Crystal  Space group  Theory  Compression modulus [GPa]
LaCdB5O10  P21/c  r2SCAN meta-GGA  149